Simulation summary

[HSE06] AgAsS2 in Cc: theoretical E_g = 1.21 eV [experiment: AgAsS2 (phase not stated): band gap = 2.08 eV (295 K, indirect, polarization perpendicular to crystal axis, indirect absorption edge)]
[HSE06] Li2MgH4 in #74: theoretical E_g = 4.08 eV
[HSE06] SrCaCr2O4 in #123: theoretical E_g (direct) = 2.53 eV
[G0W0@r2SCAN] LiLa2HO3 in #71: theoretical direct–fundamental quasiparticle gap difference (G₀W₀, electron–hole interaction neglected) = 0.76 eV
[r2SCAN] Y2Mg3ZrSi4 in #38: density = 3.76 g/cm^3, signed distance to the hull of all other phases (positive above) = 66 meV atom⁻¹, E_coh per atom = 4.36 eV atom⁻¹, Fermi-level density of states = 0.17 per eV per atom
[r2SCAN] SrCu2O3 in #65: average volume per atom = 13.2 A^3/atom
[r2SCAN] MnCo3N in #123: largest site-resolved magnetic moment = 3.00 Bohr magnetons, μ_0M = 1.84 T, spin polarization ratio at the Fermi energy (absolute value) = 63 %, energetic preference for ferromagnetism over the lowest-lying alternative ordering = 70.9 meV per magnetic atom
[r2SCAN+U] MnOF in Pnma: magnetic moment = 0.00 μB/atom
[r2SCAN] double perovskite Ba2ZnUO6: magnetic moment = 0.00 μB/atom
[HSE06] ordered Cs0.5Na0.5Sn in #14: theoretical E_g = 1.34 eV
[r2SCAN] Zr5Ge3B in #193: formation energy per atom = -0.90 eV atom⁻¹
[r2SCAN+rVV10] Rh2Se3 in Pbcn: formation energy per atom = -0.52 eV atom⁻¹
[r2SCAN] CsOH in #36: density = 4.47 g/cm^3, signed distance to the hull of all other phases (positive above) = -170 meV atom⁻¹, E_coh per atom = 3.36 eV atom⁻¹
[r2SCAN] Zr5Pb3P in P63/mcm: magnetic moment = 0.00 μB/atom
[PBE] LaMgSi in P4/nmm: formation energy per atom = -0.51 eV atom⁻¹
[r2SCAN+U] βII-Li2MnSiO4: largest site-resolved magnetic moment = 4.08 Bohr magnetons, μ_0M = 0.00 T, energetic preference for ferromagnetism over the lowest-lying alternative ordering = -5 meV per magnetic atom
[r2SCAN] SrTi2Sb2O in #123: largest site-resolved magnetic moment = 0.46 Bohr magnetons, μ_0M = 0.00 T, spin polarization ratio at the Fermi energy (absolute value) = 0.0 %, energetic preference for ferromagnetism over the lowest-lying alternative ordering = -26 meV per magnetic atom
[r2SCAN] Li4Mn2P3 in #21: largest site-resolved magnetic moment = 3.76 Bohr magnetons
[r2SCAN+D3] RbSb4F13 in #1: density = 4.35 g/cm^3, signed distance to the hull of all other phases (positive above) = 47 meV atom⁻¹
[r2SCAN] Rb2MgBr4 in #139: density = 3.55 g/cm^3, signed distance to the hull of all other phases (positive above) = 7 meV atom⁻¹, E_coh per atom = 3.10 eV atom⁻¹
[r2SCAN+D4] Y2AlO3Cl3 in #12: density = 3.69 g/cm^3, signed distance to the hull of all other phases (positive above) = 141 meV atom⁻¹
[PBE] ErCrO3 in Pnma: density = 8.14 g/cm^3, signed distance to the hull of all other phases (positive above) = -21 meV atom⁻¹
[PBE] NiMo3Te4 in P-1: density = 7.66 g/cm^3, signed distance to the hull of all other phases (positive above) = 13 meV atom⁻¹, E_coh per atom = 4.39 eV atom⁻¹, Fermi-level density of states = 0.53 per eV per atom
[r2SCAN+rVV10] Rb2Hg3Te4 in #132: elastic shear modulus = 8 GPa, Young's modulus (Y) = 20 GPa